Calculated properties

| formula | symmetry | case | method | remark | result |
|---|---|---|---|---|---|
| SnNiSrGe2 | I4mm | neutral vacancy on the Sn sublattice, 25-atom supercell | r2SCAN | - | average outward displacement of the defect's nearest neighbors -0.016 Å; largest displacement of a host atom 0.222 Å |
| ZnAu2Pt | P4/mmm | - | r2SCAN | - | density of states N(E) averaged over approximately EF ± 0.4 eV 0.177 states/eV per atom |
| NiPt2Cs2Se4 | Fmmm | neutral vacancy on the Cs sublattice, 36-atom host supercell, chemical potentials taken from the elemental phases | r2SCAN+rVV10 | doubtful: it includes the strain energy of another functional's geometry | E_f 3.23 eV |
| ordered Cd0.5Zn0.5S0.375Se0.625 | P3m1 | - | HSE06 | - | calculated maximum gap around the Fermi energy 1.797 eV; calculated E_LUMO − E_HOMO 1.797 eV |
| AlGaMgSe2Te2 | P1 | - | PBEsol | - | bulk elastic modulus 31 GPa |
| Ga3AlCoRuSc3 | P-6 | - | MACE-MPA-0 (machine-learned potential) | - | Hill-averaged shear modulus GH 58.82 GPa; E_Hill 149.0 GPa; C11 194.9 GPa; C12 68.26 GPa; C13 74.80 GPa; C33 141.4 GPa |
| K2Rb3AuO2Te | Pmm2 | - | MACE-MPA-0 (machine-learned potential) | - | Hill-averaged shear modulus GH 11.22 GPa; E_Hill 28.94 GPa; largest normal-mode wavenumber at the simulation cell's Brillouin-zone center 528.4 1/cm; energy of mixing ΔE_mix (reference states: K5AuO2Te and Rb5AuO2Te, both in space group P4/mmm) 6.266 meV atom⁻¹; ν_VRH 0.290; longitudinal wave speed cL in a polycrystal 3.128 km/s |
| (010) BiPd2Ca2 surface | C2/c | thickness t = 5.6 Å | r2SCAN | - | electron work function 3.55 eV |
| ZnTl2I4 | P21 | - | DD-RSH-CAM | - | calculated maximum gap around the Fermi energy 4.340 eV; calculated E_LUMO − E_HOMO 4.340 eV |
| Fe3Pt2Ni | C2/m | - | r2SCAN | - | average volume per atom 13.2 Å³/atom |
| BiInO2 | P63/mmc | - | r2SCAN+D3(BJ) | - | calculated band gap 0.00 eV |
| Ir2Ba4O9 | P-3m1 | O-site S (5-fold site), 1 of 18 replaced | HSE06 | - | density of states N(E) averaged over approximately EF ± 0.4 eV 0.115 states/eV per atom; spin polarization around the Fermi energy -98.41 %; net spin magnetisation per cell 8 μ_B; highest spin moment of any atom 1.123 μ_B |
| HfV2Ga4 | I4/mmm | (101) surface, 16.0 Å film | r2SCAN+D3(BJ)-ATM+SOC | - | electron work function 4.68 eV |
| InGa2Al5N8 | P3m1 | neutral N vacancy (site 7 of 8), 64-atom cell, from the pure elements | PBEsol | - | E_f 4.53 eV |
| AlCu2Ag2 | P3m1 | neutral vacancy on the Ag sublattice (next to 6 Ag and 6 Cu), 40-atom host supercell, chemical potentials taken from the elemental phases | SCAN+rVV10 | doubtful: it includes the strain energy of another functional's geometry | E_f 1.22 eV |
| Au3NiCoFe | Pm | - | HSE06 | doubtful: it includes the strain energy of another functional's geometry | energy of mixing ΔE_mix (reference states: FeCoNi4 and FeCoAu4, both in space group Amm2) 6.971 meV atom⁻¹ |
| CuPd8Si2 | Immm | - | PBEsol+DMFT | - | max. long-lived d moment (PM state) 0.019 μ_B; instantaneous d-shell moment (maximum over sites) 0.708 μ_B; mass enhancement m*/m 1.029 |
| (010) IrBa3O6 surface | C2/m | thickness t = 6.0 Å | r2SCAN | not the ground state | specific surface energy 0.65 J/m² |
| (001) IrNb surface | Pmma | thickness t = 14.5 Å | HISS | doubtful: it includes the strain energy of another functional's geometry | specific surface energy 2.71 J/m² |
| SrCaSb2O2Se3 | Cm | - | r2SCAN | - | average nearest-neighbor distance around Ca (CN = 3) 2.348 Å; average nearest-neighbor distance around Sr (CN = 3) 2.502 Å |
| Cs2KRhCl6 | Fm-3m | (110) surface, 7.4 Å film | HSE06 | - | average distance from each atom to its closest neighbor 2.639 Å; vertical distance between the film's topmost and bottommost nuclei 6.553 Å; shortest nearest-neighbor distance 2.314 Å |
| AlSeO4F | P-1 | neutral O self-interstitial, 28-atom supercell | HSE06 | - | calculated maximum gap around the Fermi energy 4.945 eV; calculated E_LUMO − E_HOMO 4.945 eV |
| ordered NaBr0.2I0.8 | I4/mmm | I-site Se (site 2 of 2), 1 of 12 replaced | HSE06 | - | substitution energy E_sub 2.28 eV |
| In5SnSe6 | Cm | far pair | r2SCAN | - | unit-cell edge length a 10.97 Å; lattice constant b 8.301 Å; unit-cell parameter c 15.12 Å; closest separation of the Sn atom pair 4.938 Å |
| (101) Sn4AuIr surface | P4/mmm | thickness t = 15.0 Å | HSE06 | - | density of states N(E) averaged over approximately EF ± 0.2 eV 0.330 states/eV per atom |
| ordered Y2Si0.5Ge0.5S | I-4m2 | Ge-site As, 1 of 4 replaced | WC | doubtful: it includes the strain energy of another functional's geometry | substitution energy E_sub -1.58 eV |
| Pb4CdTe5 | - | (100) film, about 8 Å thick ({322} on the underlying cubic axes), with Se for the outermost Te | PBEsol+D3(BJ) | - | electron affinity 4.12 eV |
| Y4RuNi3 | P4/mmm | neutral Ni vacancy (site 1 of 2), 32-atom cell | r2SCAN | - | density of states N(E) averaged over approximately EF ± 0.4 eV 0.566 states/eV per atom |
| beta-HgS | - | Hg-site vanadium, 1 of 27 replaced | r2SCAN | doubtful: the moment doesn't fit the electron count, so bands are partly filled on this k-mesh | net spin magnetisation per cell 2.25 μ_B; highest spin moment of any atom 1.834 μ_B |
| PbSe2 | I4/mcm | S substituting for Se, 1 in 16 | vdW-DF3-opt2 | - | substitution energy E_sub -0.14 eV |
| Sb2S3 | - | sheet | HSE03 | - | electron affinity 3.99 eV |
| Sb2ScAlO6 | R3m | - | HSE06+BSE | - | RI at 589 nm (incl. excitons) 2.336 |